Simulation summary

| Crystal | Symmetry | Case | Method | Remark | Result |
|---|---|---|---|---|---|
| α-quartz SiO2 | P3221 | Al on Si's site next to Zr on Si's site, net spin 1 μB at charge 0 and 0 μB at charge -1 | r²SCAN | the pair isn't bound at some charges; such values missed their lab check | effective phonon energy ħΩ in charge state 0, along the 0/-1 configuration coordinate 24 meV; E(q = -1, Req of q = 0) − E(q = -1, Req of q = -1) 1.21 eV; Huang–Rhys S of the final charge state -1 after a vertical transition at the geometry of charge state 0 31; effective phonon energy ħΩ in charge state -1, along the 0/-1 configuration coordinate 31 meV; full width at half maximum of the emission band at 0 K for electron capture at charge 0 0.66 eV |
| amorphous-phase SnO2 | - | reaction Sn-O + HBr → Sn-Br + H-O of one molecule with one Sn-O bond, at one 2.05 Å bond picked as typical, with the attacked Sn bonded to 6 O, and the leaving O to 3 Sn at angles of 102° and 130° to the bond | r²SCAN+rVV10 | a learned potential made the glass; other bonds change too; includes a lasting rearrangement of the glass | change in zero-point energy on forming the prereaction complex from the gas-phase molecule and the empty glass 0.09 eV; ZPE correction to the barrier measured from the separated reactants (free gas and empty glass) 0.05 eV; ΔZPE of reaction (vs. free molecule + bare glass) 0.17 eV |
| alpha-Al2O3 | R-3c | interstitial Al, charge +1, C3 symmetry | HSE06 at r²SCAN's lattice | - | ⟨d(Al–O)⟩ over 3 O neighbors of the defect Al 1.938 angstrom |
| elementary reaction SiH2Cl2* → SiH2Cl* + Cl* on Si-terminated WSi2(112) (tetragonal phase) at a preadsorbed Si coverage of 14.5 nm⁻² | - | 1.24 nm² cell | RPBE//rev-vdW-DF2 | not checked against measurements; the surface itself rearranges; the layer rearranges into a lower form than its reference; an adsorbed state may be short-lived; the search may have missed a lower arrangement of the layer | surface reaction energy ΔE, each adsorbate in its own cell -1.21 eV |
| amorphous In-Zn oxide (In:Zn = 5:1) | - | In atom (neighbours O at 2.18, 2.24, 2.28, 2.34, 2.39 and 2.54 Å; H at 1.82 Å; nearest metal In at 3.26 Å; 1.82 Å from the defect) at an O vacancy with one H 2.3 Å away (charge 0; as H on metal; the missing O was bonded to 3 In; the metals nearest to the vacant site are In at 1.9 Å, In at 2.1 Å, In at 2.2 Å, In at 2.9 Å and In at 3.3 Å) | r²SCAN | a learned potential made the glass; it may ionize in a larger cell; this form is never the stable one in HSE06 | site-projected s spin magnetisation (PAW sphere) 0.006 electrons; on-site p spin magnetisation within the PAW radius 0.007 electrons; d contribution to the atomic spin moment inside the PAW sphere 0.003 electrons |
| P/β-Mo2N(001) (single adatom, clean surface) | - | - | rev-vdW-DF2 | - | adatom–Mo bond length (shortest) at the most stable site 2.49 angstrom; adatom height at the lowest-energy site, relative to the outermost atom of the clean surface 1.17 angstrom; net atomic charge from Bader analysis at the most stable site -0.73 e; magnitude of the adatom's Hirshfeld magnetic moment (spin only) at the lowest-energy site 0.00 μB |
| decomposition of TaBr5* to TaBr4* + Br* over silicon-terminated TaSi2(10-12) with preadsorbed iodine (6.5 atoms/nm²) | - | 1.53 nm² cell | rev-vdW-DF2 | this method missed its lab check on clean surfaces' barriers; the surface itself rearranges; an adsorbed state may be short-lived; the layer rearranges into a higher form than its reference, and a lower one may exist; the search may have missed a lower arrangement of the layer; only an estimate, as no saddle converged | activation energy from the adsorbed reactant 1.58 eV |
| the gas-phase protolysis PtF6 + HCOOH → Pt(HCOO)F5 + HF | - | - | ωB97M-V//ωB97X-D3(BJ) | this method missed its lab check on activation energies; strong spin-orbit coupling is left out | activation enthalpy at 298 K relative to the separated reactants on the triplet surface -20.2 kJ/mol |
| monoclinic zirconia | - | Ga_Zr–Al_Zr complex, charge -1, spin 1/2, about C1 symmetry, nucleus: Zr with 7 O at 2.05 to 2.28 Å, 3.44 Å from the atom with the most spin | HSE06 | this charge is never the stable one; the isotropic part is numerically unsure by about 3 MHz; the isotropic part lacks core polarization | a_iso(⁹¹Zr) 2.17 MHz |
| gaseous GeH2MeCl | - | name: chloro(methyl)germane | binary-encounter-Bethe (BEB) theory on G0W0 levels//ωB97X-D3(BJ) | not checked against measurements | electron-impact TICS at 100 eV 10.3 Å²; electron-impact TICS at 200 eV 7.82 Å²; electron-impact TICS at 500 eV 4.42 Å²; electron-impact TICS at 1000 eV 2.63 Å² |
| 4H-SiC | P63mc | vanadium (V, which isn't a vacancy) on Si's site next to interstitial H, on the hexagonal site of Si, net spin 2 μB at charge 0 and 1 μB at charge -1, in a metastable form at charge 0 | r²SCAN | a lower electronic state was found; such energies were too low in their lab check | vertical photoionisation energy for electron release from charge state -1 2.51 eV; vertical optical emission energy, defect to valence band, charge -1 before capture 0.10 eV |
| Sr-Hf co-doped wurtzite GaN with 12.5% Sr and 12.5% Hf on the cation sites | - | stress-free, one quasi-random Ga36Sr6Hf6N48 cell, uniform polarization reversal through the layered hexagonal structure | HSE06 on r²SCAN+rVV10 geometries | - | calculated electronic band gap (at the transition state) 2.0 eV |
| polar orthorhombic Hf0.5Zr0.5O2 (S.G. 29, Pca21), 1.56% O site vacancies, uncompensated | - | (001) film at 0% biaxial strain, one quasi-random Hf16Zr16O63 cell, uniform polarization reversal with the polar and spacer layers swapping roles | r²SCAN | the same calculation in r2SCAN+rVV10 missed its lab check; real films switch at far lower fields | intrinsic switching field from the maximum slope of the energy path, forward 14.2 MV/cm; Ec (intrinsic, max. path slope, backward) 11.7 MV/cm |
| HfO2:Pr (Pca2₁, 18.8% cation-site substitution, 4.69% of O sites vacant for charge balance) | - | stress-free, one quasi-random Hf26Pr6O61 cell | r²SCAN+rVV10 | not checked against measurements; the polar phase is strongly distorted | mean high-frequency relative permittivity 4.61 |
| polar orthorhombic Hf0.5Zr0.5O2 doped with 3.12% Sr (cation-site basis) with both compensating (1.56%) and uncompensated (1.56%) vacancies on the O sites | - | stress-free, one quasi-random Zr16Hf15SrO62 cell, single domain, axis 1 the long one and 3 along the polarization as counted from fluorite | HSE06 | not checked against measurements | piezoelectric modulus d33 -1.0 pm/V; piezoelectric modulus d31 -1.6 pm/V; piezoelectric modulus d32 -1.8 pm/V; piezoelectric modulus d15 2.3 pm/V; piezoelectric modulus d24 8.6 pm/V; piezoelectric strain coefficient d33,f of a laterally clamped film, along c -2.01 pm/V |
| a 4-atom Nb cluster on bare monoclinic HfO2(-111) | - | lowest flat-lying form | r²SCAN+rVV10 | - | minimum Nb-Nb interatomic distance in the cluster 2.29 angstrom; closest contact with a surface O atom 2.15 angstrom; cluster net charge from Bader analysis 1.08 e; net Hirshfeld spin moment of the cluster 0.0 μB; E_adh, frozen free-cluster reference (positive = bound) 8.18 eV |